DFT results

Crystal & Case & Theory & Remark & Result \\
\hline
N on O's site in amorphous In-Ga-Zn oxide (In:Ga:Zn = 2:1:1) & at an O site originally bonded to Ga at 1.83 Å, Ga at 1.84 Å, Zn at 2.03 Å & HSE06 & a learned potential made the glass; not checked against measurements, and a related check on crystals missed; one site in one model & reaction energy ΔE for V_O (charge 0) + ½N₂ → filled site (charge -1) with EF at the conduction band minimum (negative if favourable) 0.28 eV; reaction energy ΔE for V_O (charge +2) + ½N₂ → filled site (charge -1) with EF at the conduction band minimum (negative if favourable) 1.06 eV \\
substitutional N on the O site in amorphous In-Zn-O (In:Zn = 2:1) & on the site of a host O formerly bound to In (2.05 Å), In (2.10 Å), In (2.20 Å) and In (2.34 Å) & DD-PBE0 & a learned potential made the glass; not checked against measurements, and a related check on crystals missed; one site in one model & reaction energy ΔE for V_O (charge 0) + ½N₂ → filled site (charge -1) with EF at the conduction band minimum (negative if favourable) 1.99 eV; reaction energy ΔE for V_O (charge +2) + ½N₂ → filled site (charge -1) with EF at the conduction band minimum (negative if favourable) 3.12 eV \\
amorphous InGaZnO₄ (quenching rate = 270 K/ps) with one O atom replaced by Cl & O site, d(O–Ga) = 1.90, 2.04 Å and d(O–In) = 2.12, 2.30 Å in the pristine structure & HSE06 & a learned potential made the glass; not checked against measurements; one site in one model; includes a lasting rearrangement of the glass & reaction energy ΔE for V_O (charge 0) + ½Cl₂ → filled site (charge +1) with EF at the conduction band minimum (negative if favourable) -1.57 eV; reaction energy ΔE for V_O (charge +2) + ½Cl₂ → filled site (charge +1) with EF at the conduction band minimum (negative if favourable) -0.43 eV \\
nitrogen substituting for oxygen in amorphous indium gallium zinc oxide (In:Ga:Zn = 2:1:2) & first coordination shell of the O site before defect formation: Ga 1.94 Å, Zn 1.98 Å, Zn 1.99 Å, In 2.22 Å & r²SCAN & a learned potential made the glass; not checked against measurements, and a related check on crystals missed; one site in one model & reaction energy ΔE for V_O (charge 0) + ½N₂ → filled site (charge -1) with EF at the conduction band minimum (negative if favourable) -0.07 eV; reaction energy ΔE for V_O (charge +2) + ½N₂ → filled site (charge -1) with EF at the conduction band minimum (negative if favourable) 0.21 eV \\
N on O's site in amorphous In-Ga-Zn oxide (In:Ga:Zn = 2:3:1) & at an O site originally bonded to Ga at 1.87 Å, In at 2.12 Å, In at 2.14 Å & DD-PBE0 & a learned potential made the glass; not checked against measurements, and a related check on crystals missed; one site in one model & reaction energy ΔE for V_O (charge 0) + ½N₂ → filled site (charge -1) with EF at the conduction band minimum (negative if favourable) 0.25 eV; reaction energy ΔE for V_O (charge +2) + ½N₂ → filled site (charge -1) with EF at the conduction band minimum (negative if favourable) -0.75 eV \\
Cl on O's site in amorphous In-Ga oxide (In:Ga = 3:1) & mean over sites & DD-PBE0 & a learned potential made the glass; not checked against measurements & reaction energy ΔE for V_O (charge +2) + ½Cl₂ → filled site (charge +1) with EF at the conduction band minimum (negative if favourable) -1.25 eV \\
Cl on O's site in amorphous Ga-Zn oxide (Ga:Zn = 5:1) & at an O site originally bonded to Ga at 1.87 Å, Ga at 1.93 Å, Ga at 1.95 Å & HSE06 & a learned potential made the glass; not checked against measurements; one site in one model; includes a lasting rearrangement of the glass & reaction energy ΔE for V_O (charge 0) + ½Cl₂ → filled site (charge +1) with EF at the conduction band minimum (negative if favourable) -0.85 eV; reaction energy ΔE for V_O (charge +2) + ½Cl₂ → filled site (charge +1) with EF at the conduction band minimum (negative if favourable) -1.63 eV \\
fluorine substituting for oxygen in amorphous indium gallium zinc oxide (In:Ga:Zn = 1:1:2) & site: O, original neighbors: Zn 1.94 Å, Zn 2.00 Å, In 2.12 Å, Ga 2.14 Å & HISS & a learned potential made the glass; not checked against measurements; one site in one model; includes a lasting rearrangement of the glass & reaction energy ΔE for V_O (charge 0) + ½F₂ → filled site (charge +1) with EF at the conduction band minimum (negative if favourable) -4.01 eV; reaction energy ΔE for V_O (charge +2) + ½F₂ → filled site (charge +1) with EF at the conduction band minimum (negative if favourable) -5.84 eV \\
N on O's site in amorphous In-Ga-Zn oxide (In:Ga:Zn = 1:4:1) & at an O site originally bonded to Ga at 1.83 Å, Ga at 1.92 Å, Ga at 2.15 Å & HSE06 & a learned potential made the glass; not checked against measurements, and a related check on crystals missed; one site in one model & reaction energy ΔE for V_O (charge 0) + ½N₂ → filled site (charge -1) with EF at the conduction band minimum (negative if favourable) -0.51 eV; reaction energy ΔE for V_O (charge +2) + ½N₂ → filled site (charge -1) with EF at the conduction band minimum (negative if favourable) -0.82 eV \\
fluorine substituting for oxygen in amorphous indium gallium zinc oxide (In:Ga:Zn = 3:2:1) & oxygen position formerly bound to one gallium (1.97 Å) and three indium atoms (2.12, 2.19, 2.22 Å) & HSE06 (relaxed in HSE06) & a learned potential made the glass; not checked against measurements; one site in one model & reaction energy ΔE for V_O (charge 0) + ½F₂ → filled site (charge +1) with EF at the conduction band minimum (negative if favourable) -4.72 eV; reaction energy ΔE for V_O (charge +2) + ½F₂ → filled site (charge +1) with EF at the conduction band minimum (negative if favourable) -4.67 eV \\